isolated system of one neutral potassium atom and one neutral platinum atom, lowest-energy state found, with respect to the isolated atoms by scalar-relativistic ωB97M-V (remark: not checked against measurements) → interaction energy (0.7 Å apart) 658.7 eV, interaction energy (0.8 Å apart) 389.4 eV, interaction energy (0.9 Å apart) 235.0 eV
isolated system of one neutral phosphorus atom and one neutral tellurium atom, lowest-energy state found, with respect to the isolated atoms by scalar-relativistic Hartree-Fock (remark: not checked against measurements) → interaction energy (0.25 Å apart) 8263.0 eV, interaction energy (0.3 Å apart) 5523.6 eV, interaction energy (0.35 Å apart) 3805.4 eV, interaction energy (0.4 Å apart) 2678.9 eV, interaction energy (0.45 Å apart) 1942.9 eV, interaction energy (0.5 Å apart) 1451.2 eV
isolated system of one neutral gallium atom and one neutral technetium atom, lowest-energy state found, with respect to the isolated atoms by scalar-relativistic r2SCAN (remark: not checked against measurements; r2SCAN's free Tc atom has a configuration that isn't the lowest in CCSD(T)) → interaction energy (1.6 Å apart) 8.164 eV, interaction energy (1.8 Å apart) 1.483 eV, interaction energy (2 Å apart) -1.197 eV, interaction energy (2.2 Å apart) -2.047 eV
isolated system of one neutral chlorine atom and one neutral lanthanum atom, lowest-energy state found, with respect to the isolated atoms by scalar-relativistic r2SCAN (remark: not checked against measurements; r2SCAN's free La atom has a configuration that isn't the lowest in CCSD(T)) → interaction energy (1 Å apart) 167.3 eV, interaction energy (1.1 Å apart) 113.6 eV, interaction energy (1.2 Å apart) 75.75 eV, interaction energy (1.3 Å apart) 50.16 eV, interaction energy (1.4 Å apart) 32.98 eV, interaction energy (1.5 Å apart) 20.91 eV
isolated system of one neutral technetium atom and one neutral iridium atom, lowest-energy state found, with respect to the isolated atoms by scalar-relativistic ωB97M-V (remark: not checked against measurements; lacks spin-orbit coupling, which matters here) → interaction energy (1.1 Å apart) 142.2 eV, interaction energy (1.2 Å apart) 84.88 eV, interaction energy (1.3 Å apart) 49.51 eV, interaction energy (1.4 Å apart) 27.87 eV, interaction energy (1.5 Å apart) 14.77 eV, interaction energy (1.6 Å apart) 6.981 eV
an isolated pair of neutral Be and Rh atoms, lowest electronic state found, relative to the separate atoms by scalar-relativistic MP2 (remark: not checked against measurements) → interaction energy (0.125 Å apart) 8311.4 eV, interaction energy (0.15 Å apart) 6014.9 eV, interaction energy (0.2 Å apart) 3538.1 eV, interaction energy (0.25 Å apart) 2289.8 eV, interaction energy (0.3 Å apart) 1530.3 eV, interaction energy (0.35 Å apart) 1043.8 eV
isolated system of one neutral fluorine atom and one neutral molybdenum atom, lowest-energy state found, with respect to the isolated atoms by scalar-relativistic r2SCAN (remark: not checked against measurements) → interaction energy (1.1 Å apart) 27.14 eV, interaction energy (1.2 Å apart) 15.15 eV, interaction energy (1.3 Å apart) 7.654 eV, interaction energy (1.4 Å apart) 2.332 eV, interaction energy (1.5 Å apart) -1.140 eV, interaction energy (1.6 Å apart) -3.180 eV
isolated system of one neutral rubidium atom and one neutral tantalum atom, lowest-energy state found, with respect to the isolated atoms by scalar-relativistic MP2 (remark: not checked against measurements; lacks spin-orbit coupling, which matters here) → interaction energy (1.8 Å apart) 8.682 eV, interaction energy (2.4 Å apart) 0.925 eV, interaction energy (2.6 Å apart) 0.225 eV, interaction energy (2.8 Å apart) -0.209 eV
isolated system of one neutral palladium atom and one neutral indium atom, lowest-energy state found, with respect to the isolated atoms by scalar-relativistic LDA (remark: not checked against measurements) → interaction energy (0.35 Å apart) 8687.9 eV, interaction energy (0.4 Å apart) 5975.2 eV, interaction energy (0.45 Å apart) 4305.1 eV, interaction energy (0.5 Å apart) 3198.8 eV, interaction energy (0.6 Å apart) 1821.8 eV, interaction energy (0.7 Å apart) 1038.2 eV
isolated system of one neutral helium atom and one neutral technetium atom, lowest-energy state found, with respect to the isolated atoms by scalar-relativistic CCSD(T) (remark: not checked against measurements) → interaction energy (0.3 Å apart) 777.4 eV, interaction energy (0.35 Å apart) 550.5 eV, interaction energy (0.4 Å apart) 394.5 eV, interaction energy (0.45 Å apart) 285.9 eV, interaction energy (0.5 Å apart) 210.0 eV, interaction energy (0.6 Å apart) 118.3 eV
isolated system of one neutral molybdenum atom and one neutral platinum atom, lowest-energy state found, with respect to the isolated atoms by scalar-relativistic MP2 (remark: not checked against measurements) → interaction energy (0.9 Å apart) 403.6 eV, interaction energy (1 Å apart) 242.7 eV
an isolated pair of neutral C and Nb atoms, lowest electronic state found, relative to the separate atoms by scalar-relativistic r2SCAN (remark: not checked against measurements) → interaction energy (0.4 Å apart) 991.5 eV, interaction energy (0.45 Å apart) 717.0 eV, interaction energy (0.5 Å apart) 531.8 eV, interaction energy (0.6 Å apart) 307.6 eV, interaction energy (0.7 Å apart) 180.7 eV, interaction energy (0.8 Å apart) 104.9 eV